Simulation summary

O-precovered Ru(0001) (0.25 ML, hcp sites, 2×2), surface Ru atom (bonded to O and 9 Ru, and to Sn of the adsorbate; 1.1 Å below the adsorbate-free surface's top heavy atom; one of 2 alike) beside reacted Sn(NMe2)4 (split into C6H18N3Sn (on Ru) and C2H6N (on Ru)), θ = 0.99 nm⁻² by r2SCAN on r2SCAN+rVV10 geometries (remark: other products may be lower) -> Bader atomic charge q(Ru) in the electronic ground state 0.11 e, Ru Bader charge (core-hole state, incl. hole charge) -0.19 e